Simulation summary

rev-vdW-DF2 run on dissociation of adsorbed SiH2SiH2 into 2 adsorbed SiH2 on the Si-terminated Mo5Si3(110) surface (remark: not checked against measurements) finished: reaction energy at infinite separation of the adsorbed species = -0.08 eV
r2SCAN on HSE06 geometries run on sapphire (aluminium oxide), C at the O position, charge +1, spin 1/2, about C1 symmetry, nucleus: Al with 5 O at 1.85 to 2.00 Å and 1 C at 2.06 Å, 2.06 Å from the atom with the most spin (remark: this charge is never the stable one) finished: aluminum-27 nuclear quadrupole coupling eQV_zz/h = -4.06 MHz, site spin magnetisation (Voronoi-cell integration) = 0.033 electrons
PBEsol on r2SCAN+rVV10 geometries run on short-circuited capacitor of tetragonal P4mm BaTiO3(001) with Ir-terminated IrAl(001) electrodes, 16 cation planes thick, ending in TiO2 below and BaO above, CsCl-type IrAl strained to fit the film, abrupt single-domain model (remark: not checked against measurements; the electrode is strained by up to 6.2%; a band edge may be pinned at the Fermi level; carriers spilled into the film in r2SCAN+rVV10, so barriers and fields reflect a pinned band edge, not the interface) finished: shift in the average of the top and bottom electron barriers on switching the polarization from down to up = 0.62 eV
DFT-LDA run on tetragonal (P42/nmc) Hf0.5Zr0.5O2 doped with 37.5 at.% Ti (cation basis), zero external stress, random alloy modelled by one Ti12Hf10Zr10O64 SQS (remark: not checked against measurements; the tetragonal cell is distorted, and is tetragonal only on average) finished: average high-frequency dielectric constant ε∞ = 6.03
PBE0-D3(BJ)//ωB97X-D3(BJ) run on gas-phase dissociative electron attachment e⁻ + BMe2(O2CH) → BMe2⁻ + O2CH (remark: not checked against measurements) finished: 0 K thermochemical limit for the reaction = 5.58 eV
harmonic transition-state theory on RPBE//rev-vdW-DF2 run on the reaction Ta(NH3)Cl4* → Ta(HCl)(NH2)Cl3* on N-terminated ε-TaN(10-11) (remark: only an estimate, as no saddle converged; further bonds break past the saddle) finished: log10 of the forward rate constant in s⁻¹ at 200 °C = -2.9, log10 of the forward rate constant in s⁻¹ at 300 °C = 0.1, log10 of the forward rate constant in s⁻¹ at 400 °C = 2.2, common logarithm of the rate constant of the back reaction in s⁻¹ at 300 °C = 6.7
rev-vdW-DF2 run on H atom transfer from adsorbed CH3CHC to the Al-terminated RuAl(100) surface, leaving CH2CHC* (remark: this method missed its lab check) finished: activation energy from the adsorbed reactant = 1.19 eV
r²SCAN run on Al vacancy on Al/Y-terminated D019 Al3Y(10-10), non-reconstructed surface, lowest-γ termination (remark: not checked against measurements) finished: hTST prefactor for jumps in the [001] direction = 36 THz, TS imaginary frequency, magnitude, [001] direction = 3.1 THz
transition-state theory on r2SCAN+rVV10 (no better than guessing on published processes) run on bare W(110) versus amorphous Si3N4 with 4.3 NH2 and 4.3 NH per nm², initial uptake of HfI4 after the inhibitor acetylacetone (enol) (100 Pa; a full layer wherever it stays), precursor at 10 Pa (remark: this method missed its lab check on sticking probabilities; first steps on ideal surfaces, not a film's selectivity; one patch of a glass that a learned potential made; the limits are for a further step that takes 1 s or no time; the slab has a lower form; this approach missed its lab check on selectivity; uptake on Si3N4 may be too high) finished: log10 uptake-rate ratio, W(110) over Si3N4, at 250 °C (lower bound) = -16.7, log10 uptake-rate ratio, W(110) over Si3N4, at 350 °C (lower bound) = -16.8, upper limit of log10(R_W(110)/R_Si3N4) for uptake at 250 °C = -15.5, upper limit of log10(R_W(110)/R_Si3N4) for uptake at 350 °C = -13.9
HSE06 + transition-state theory with a kT/h prefactor run on O vacancy in the interfacial region between Al2O3 and the Ga-terminated GaAs(001) substrate, 0.1 Å into the amorphous Al2O3 from interface 1, the upper cation-terminated (001) face of GaAs against Al2O3, total charge 0, reaction: the O vacancy + H2 → 2 H on its cations (remark: one path at one site in one model; not checked against measurements) finished: base-10 logarithm of the zero-point-corrected forward rate in s⁻¹ at 125 °C = 9.5, base-10 logarithm of the zero-point-corrected forward rate in s⁻¹ at 400 °C = 11.1, log10(k_rev/s⁻¹) with zero-point energy correction at 125 °C = -4.8, log10(k_rev/s⁻¹) with zero-point energy correction at 400 °C = 2.7
ωB97M-V/SMD//B3LYP-D4 run on aqueous cleavage of the Si-C bond of Si(OH)3-C≡CH (a cluster model of a low-k film, as made or after a plasma) by F⁻, associative attack at 1 molar etchant, with 3 more water molecules included explicitly (remark: this method missed its lab check) finished: Gibbs energy ΔG of the post-reactive complex relative to the reactants at infinite separation (25 °C) = -30.8 kJ mol⁻¹
CCSD(T)//ωB97X-D3(BJ) run on reaction SiCl(NH2)(g) + e⁻ → SiCl⁻(g) + NH2(g) (remark: not checked against measurements) finished: 0 K thermochemical limit for the reaction = 3.26 eV
r²SCAN run on amorphous multicomponent oxide with In, Ga and Zn cations in a mole ratio of 1:1:4, O atom (bonded to 2 Ga and 2 Zn; to 2 Ga and 1 Zn without the defect; 2.93 Å from the defect) at an O vacancy (charge 0; the missing O was bonded to 1 In, 1 Ga and 1 Zn; nearest metals Ga at 1.4 Å, Zn at 1.5 Å, In at 2.8 Å, Ga at 3.3 Å and Zn at 3.5 Å) (remark: such values missed their lab check; a learned potential made the glass) finished: ¹⁷O C_Q = 3.28 MHz, quadrupole asymmetry parameter η = 0.72
optB88-vdW//rev-vdW-DF2 run on CHCCHC(a) → CHCCC(a) + H(a) on the Al-terminated (001) face of θ-CuAl2 (remark: not checked against measurements; the surface itself rearranges) finished: reaction energy at infinite separation of the adsorbed species = 0.18 eV
r2SCAN on HSE06 geometries run on sinoite (disilicon dinitride oxide), N–vacancy complex (N_O–V_O), charge +2, spin 1/2, about Cs symmetry, nucleus: N with 2 Si at 1.68 Å, part of the defect and with the most spin finished: ¹⁴N NQCC = 5.14 MHz, site spin magnetisation (Voronoi-cell integration) = 0.776 electrons
ωB97X-D3(BJ) run on gaseous VF3⁻, quartet, anion of: vanadium trifluoride finished: mode 1 harmonic frequency (6 modes sorted low to high) = 114 cm-1, mode 2 harmonic frequency (6 modes sorted low to high) = 146 cm-1, mode 3 harmonic frequency (6 modes sorted low to high) = 152 cm-1, mode 4 harmonic frequency (6 modes sorted low to high) = 495 cm-1, mode 5 harmonic frequency (6 modes sorted low to high) = 586 cm-1, mode 6 harmonic frequency (6 modes sorted low to high) = 587 cm-1